First-principles data

| compound | symmetry | case | method | magnetic moment [Bohr magnetons per atom] |
|---|---|---|---|---|
| MgV2O5 | Cmcm | at 3 GPa | r2SCAN | 0.25 |